Crystal  Case  Functional  Result
prereaction complex for gas-phase formation of BCl2OOH and HCl from BCl3 and H2O2 by protonolysis  singlet  ωB97X-D3(BJ)  entropy relative to the separated reactants at 298 K and 1 bar -156.6 J/(mol K); Hirshfeld fragment charge (first reactant) -0.28 e
an intermediate of the gas-phase ligand exchange MoO2F2 + Al(CH3)2Cl → MoO2ClF + Al(CH3)2F  singlet, with both the old and the new bonds  ωB97X-D3(BJ)  entropy relative to the separated reactants at 298 K and 1 bar -170.2 J/(mol K); Hirshfeld fragment charge (first reactant) -0.05 e
reactant complex of the gas-phase oxidative addition Rh(acac)(CO) + SiH2Cl2 → Rh(SiH2Cl)(acac)Cl(CO)  singlet; acac: acetylacetonate  ωB97X-D3(BJ)  entropy relative to the separated reactants at 298 K and 1 bar -172.4 J/(mol K); internuclear distance R(O–Si) of the additional bond between the two reactant fragments 2.24 Å; Mayer bond order (MBO) of the additional O–Si bond linking the reactants 0.23; Hirshfeld fragment charge (first reactant) 0.01 e
product adduct of the vapor-phase abstraction step TiCl4 + SiCl3 → TiCl3 + SiCl4  doublet  ωB97X-D3(BJ)  entropy relative to the separated reactants at 298 K and 1 bar -144.3 J/(mol K); internuclear distance R(Ti–Cl) of the additional bond between the two reactant fragments 2.51 Å; Mayer bond order (MBO) of the additional Ti–Cl bond linking the reactants 0.40; Hirshfeld fragment charge (first reactant) -0.33 e; total spin population on the atoms of the first reactant 0.97
reactant-side complex on the gas-phase pathway from WCl5 + Si(NH2)4 to W(NHSi(NH2)3)Cl4 + HCl  doublet; second reactant: a molecular model of an amino group; surface modeled: silicon nitride  ωB97X-D3(BJ)  entropy relative to the separated reactants at 298 K and 1 bar -171.2 J/(mol K); Hirshfeld fragment charge (first reactant) -0.22 e; total spin population on the atoms of the first reactant 0.98
the reactant complex of the gas-phase protolysis NbCl5 + (CH3)2NNH2 → Nb(CH3N(CH3)NH)Cl4 + HCl  singlet  ωB97X-D3(BJ)  entropy relative to the separated reactants at 298 K and 1 bar -172.2 J/(mol K); Hirshfeld fragment charge (first reactant) -0.20 e
reactant complex of the gas-phase ligand exchange Ni(CH2CHCH2)Cp + AlH3 → NiH(CH2CHCH2) + AlH2Cp  singlet  ωB97X-D3(BJ)  entropy relative to the separated reactants at 298 K and 1 bar -154.1 J/(mol K); internuclear distance R(Ni–Al) of the additional bond between the two reactant fragments 2.79 Å; Mayer bond order (MBO) of the additional Ni–Al bond linking the reactants 0.16; Hirshfeld fragment charge (first reactant) 0.26 e
reactant complex of the gas-phase ligand exchange Cu(dmap)2 + BH3 → CuH(dmap) + BH2OCH(CH2N(CH3)2)(CH3)  doublet; dmap: 1-dimethylamino-2-propoxide  ωB97X-D3(BJ)  entropy relative to the separated reactants at 298 K and 1 bar -162.2 J/(mol K); Hirshfeld fragment charge (first reactant) 0.42 e; total spin population on the atoms of the first reactant 1.00
the reactant complex of the gas-phase reaction Si(OCH3)3(CH2CH2CH3) + HOSiH2OSiH2OH → Si(OCH3)2(CH2CH2CH3)(OSiH2OSiH2OH) + CH3OH  singlet; second reactant: a molecular model of a pair of neighbouring silanols; surface modeled: silica  ωB97X-D3(BJ)  entropy relative to the separated reactants at 298 K and 1 bar -190.5 J/(mol K); Hirshfeld fragment charge (first reactant) 0.20 e
the product complex of the gas-phase reaction HfCp2Cl2 + Si(NH2)3 → HfCp2Cl + SiCl(NH2)3  doublet; second reactant: a molecular model of a K centre, which is a threefold Si with an unpaired electron; surface modeled: silicon nitride  ωB97X-D3(BJ)  entropy relative to the separated reactants at 298 K and 1 bar -195.1 J/(mol K); internuclear distance R(Hf–N) of the additional bond between the two reactant fragments 2.41 Å; Mayer bond order (MBO) of the additional Hf–N bond linking the reactants 0.37; Hirshfeld fragment charge (first reactant) -0.33 e; total spin population on the atoms of the first reactant 0.96
reactant complex of the gas-phase abstraction Cu(iPr-amd) + Cl → Cu(CH3CH(CH3)NC(CH3)NC(CH3)CH3) + HCl  doublet; iPr-amd: N,N'-diisopropylacetamidinate  ωB97X-D3(BJ)  entropy relative to the separated reactants at 298 K and 1 bar -118.2 J/(mol K); internuclear distance R(Cu–Cl) of the additional bond between the two reactant fragments 2.12 Å; Mayer bond order (MBO) of the additional Cu–Cl bond linking the reactants 0.99; Hirshfeld fragment charge (first reactant) 0.44 e; total spin population on the atoms of the first reactant 0.93
the reactant complex of the gas-phase abstraction Ir(MeCp)(chd) + NH2 → Ir(cyclo[CH2CHCHCHCHCH])(MeCp) + NH3  doublet; chd: 1,3-cyclohexadiene  ωB97X-D3(BJ)  entropy relative to the separated reactants at 298 K and 1 bar -140.8 J/(mol K); internuclear distance R(Ir–N) of the additional bond between the two reactant fragments 1.94 Å; Mayer bond order (MBO) of the additional Ir–N bond linking the reactants 1.01; Hirshfeld fragment charge (first reactant) 0.12 e; total spin population on the atoms of the first reactant 0.70
intermediate complex in the ligand exchange RuOF4 + AlCl3 → RuOClF3 + AlCl2F in the gas phase  singlet, with both the old and the new bonds  ωB97X-D3(BJ)  entropy relative to the separated reactants at 298 K and 1 bar -161.4 J/(mol K); Hirshfeld fragment charge (first reactant) 0.00 e
Ru(CH2CHCH2)2···SiH2Cl2 precursor complex on the gas-phase oxidative-addition pathway to RuH(CH2CHCH2)2(SiHCl2)  singlet  ωB97X-D3(BJ)  entropy relative to the separated reactants at 298 K and 1 bar -185.4 J/(mol K); internuclear distance R(Ru–Cl) of the additional bond between the two reactant fragments 2.33 Å; Mayer bond order (MBO) of the additional Ru–Cl bond linking the reactants 0.82; internuclear distance R(C–Si) of the additional bond between the two reactant fragments 2.68 Å; Mayer bond order (MBO) of the additional C–Si bond linking the reactants 0.13; Hirshfeld fragment charge (first reactant) 0.38 e
reactant complex of the gas-phase reaction Si(CH3)3(NHSi(CH3)3) + Si(OH)(OSiH3)3 → Si(OH)(CH3)3 + Si(CH3)3(NHSi(OSiH3)3)  singlet; second reactant: a molecular model of a lone silanol; surface modeled: silica  ωB97X-D3(BJ)  entropy relative to the separated reactants at 298 K and 1 bar -214.3 J/(mol K); Hirshfeld fragment charge (first reactant) 0.11 e
the product complex of the gas-phase silylation Al(CH3)2Cl + SiH4 → Al(SiH3)(CH3)2 + HCl  singlet  ωB97X-D3(BJ)  entropy relative to the separated reactants at 298 K and 1 bar -110.3 J/(mol K); Hirshfeld fragment charge (first reactant) 0.03 e